Q: What does MS-B86bl give for Ga3AlPSb3 (R3m)?
A: The density of states N(E) averaged over approximately E_F ± 0.2 eV is 0.035 states/eV per atom.

Q: What does r²SCAN give for IrCu₅Al (R3m, no. 160) (remark: doubtful)?
A: The density of states N(E) averaged over approximately E_F ± 0.2 eV is 0.427 states/eV per atom.

Q: What does rMS-RPBEl give for C15 PuNi₂ (Fd3̄m, no. 227) (remark: doubtful: the average over energy may be far from the value at the Fermi level itself, and can even change the other way)?
A: The density of states N(E) averaged over approximately E_F ± 0.2 eV is 2.230 states/eV per atom.

Task: estimate the rev-vdW-DF2 result for TiPtSe₄ (P2/m, no. 10) (1.5 GPa).
Answer: density of states N(E) averaged over approximately E_F ± 0.2 eV 0.361 states/eV per atom

Task: estimate the GGA-PBEsol result for Rh₄NiCu (P3m1, no. 156) ([0001] axis strained uniaxially by -0.8%).
Answer: density of states N(E) averaged over approximately E_F ± 0.2 eV 1.500 states/eV per atom, spin polarization around the Fermi energy -6.33 %, maximum local spin moment 0.719 μ_B, strain energy E_s 0.803 meV per atom and uniaxial tensile stress (negative in compression) -2.459 GPa

Q: What does GGA-PBEsol give for Pd2Co3Pt2Ni (I-4m2)?
A: The density of states N(E) averaged over approximately E_F ± 0.2 eV is 1.175 states/eV per atom, the spin polarization around the Fermi energy is -65.08 % and the maximum local spin moment is 1.912 μ_B.

Task: estimate the GGA-PBEsol result for tetragonal Cu₃AsS₄ (3 GPa).
Answer: density of states N(E) averaged over approximately E_F ± 0.2 eV 0.127 states/eV per atom

Q: What does LDA give for ErLi₂Au₃ (P4/mmm, no. 123) (remark: not the ground state; doubtful)?
A: The density of states N(E) averaged over approximately E_F ± 0.2 eV is 2.843 states/eV per atom.

Task: estimate the LDA result for CuNb (Pm3̄m, no. 221).
Answer: density of states N(E) averaged over approximately E_F ± 0.2 eV 0.643 states/eV per atom and mean Fermi velocity ⟨v_F⟩ 4.342 10⁵ m/s

Q: What does GGA-PBEsol give for Ag₂Cu₇ (P3̄1m, no. 162)?
A: The density of states N(E) averaged over approximately E_F ± 0.2 eV is 0.286 states/eV per atom, the G_H is 48.22 GPa, the VRH Young's modulus is 130.8 GPa, the elastic stiffness constant C11 is 225.7 GPa, the elastic stiffness constant C12 is 120.8 GPa and the elastic stiffness constant C13 is 105.9 GPa.

Q: What does SCAN give for BiTe (P6₃/mmc, no. 194) (remark: doubtful)?
A: The density of states N(E) averaged over approximately E_F ± 0.2 eV is 0.621 states/eV per atom.

Task: estimate the HSE06 result for Co₂HfSi₂ (I4/mmm, no. 139).
Answer: density of states N(E) averaged over approximately E_F ± 0.2 eV 0.285 states/eV per atom

Task: estimate the r²SCAN result for Ba₃Mg₃In₂Ga (P6̄2m, no. 189) (biaxially strained by +3% in the (112̄0) plane, cell otherwise fixed).
Answer: density of states N(E) averaged over approximately E_F ± 0.2 eV 0.923 states/eV per atom, strain energy E_s 10.82 meV per atom and mean biaxial stress (tension positive) 1.670 GPa

Task: estimate the GGA-PBEsol result for MgCu₄P₂ (R3̄m, no. 166) ([112̄0] axis strained uniaxially by +1%).
Answer: density of states N(E) averaged over approximately E_F ± 0.2 eV 0.152 states/eV per atom, strain energy E_s 0.335 meV per atom and uniaxial tensile stress (negative in compression) 0.800 GPa

Task: estimate the vdW-DF-cx result for UPdPt₄ (F4̄3m, no. 216).
Answer: density of states N(E) averaged over approximately E_F ± 0.2 eV 0.994 states/eV per atom

Task: estimate the LDA result for CaScMg4Cu4 (P-1).
Answer: density of states N(E) averaged over approximately E_F ± 0.2 eV 0.557 states/eV per atom